DFT results

Formula; Space group; Functional; Volume [Å³ per atom]
intermetallic Au3Sn4; C2/m, #12; DFT-r2SCAN; 24.0